Calculated properties

crystal, system, functional, remark, result
chlorine substituting for oxygen in amorphous indium gallium zinc oxide (In:Ga:Zn = 4:2:3), "O site, original bond lengths 2.08 Å (Zn) and 2.11, 2.18, 2.21 Å (In)", HISS, a learned potential made the glass; not checked against measurements; one site in one model, (1+/1-) transition level below the conduction band -0.63 eV
amorphous InGaZnO4 (quenching rate = 270 K/ps) with one O atom replaced by N, "fourfold O site in the pristine host, with Ga at 1.88 Å, In at 2.08 and 2.36 Å, and Zn at 2.28 Å", DD-PBE0, "a learned potential made the glass; not checked against measurements, and a related check on crystals missed; one site in one model; includes a lasting rearrangement of the glass", (1+/1-) transition level below the conduction band 1.61 eV; (1+/1-) transition level above the valence band 1.97 eV
a-In-Sn-Zn-O (In:Sn:Zn = 3:1:2) containing an H_i defect, realization no. 4 of the 145-atom cell, r2SCAN, a learned potential made the glass; not checked against measurements; the RPA puts such levels lower in energy, "(+1/-1) CTL below the CBM (minimum-energy site for each charge, hydridic H only at -1) -1.22 eV"
a-In-Ga-Zn-O (In:Ga:Zn = 2:1:1) containing an O_i defect, "site that forms a peroxide in charge state 0, with one O bonded to Ga at 2.01 Å and In at 2.18 Å and the other to In at 2.20, 2.21 and 2.60 Å", r2SCAN, "a learned potential made the glass; not checked against measurements, and a related check on crystals missed; the RPA puts such levels lower in energy; one site in one model", (0/2-) transition level below the conduction band 0.46 eV
nitrogen substituting for oxygen in amorphous indium gallium zinc oxide (In:Ga:Zn = 1:2:1), "on a host O site, original nearest neighbours Zn (1.87 Å), Zn (1.91 Å) and In (1.99 Å)", r2SCAN, "a learned potential made the glass; not checked against measurements, and a related check on crystals missed; the RPA puts such levels lower in energy; one site in one model; includes a lasting rearrangement of the glass", (1+/1-) transition level below the conduction band 0.69 eV
O2 as a molecular interstitial in an amorphous oxide with cation composition Ga:Zn = 5:1, "cavity-adjacent position occupied in the 0 charge state by spin-triplet O2, both O atoms uncoordinated by metal", r2SCAN, "a learned potential made the glass; not checked against measurements, and a related check on crystals missed; one site in one model", (0/2-) transition level below the conduction band 0.69 eV; (0/1-) acceptor level below the conduction band 0.68 eV; (1-/2-) double acceptor level below the conduction band 0.71 eV
an O vacancy in amorphous In-Ga oxide (In:Ga = 3:1), mean over samples, HSE06 (relaxed in HSE06), "a learned potential made the glass; not checked against measurements; the RPA puts such levels lower in energy; some of its traps are shallow in r2SCAN, and may ionise in a larger cell", "defect level +2/0 below EC (positive = below the CBM), with each charge state at its minimum-energy site -0.47 eV"
fluorine substituting for oxygen in amorphous indium gallium zinc oxide (In:Ga:Zn = 2:1:3), "O site originally coordinated by three In (2.10, 2.10, 2.26 Å) and one Zn (2.17 Å)", r2SCAN, a learned potential made the glass; not checked against measurements; one site in one model; in a larger cell the conduction band may take its electrons, (1+/1-) transition level below the conduction band -1.44 eV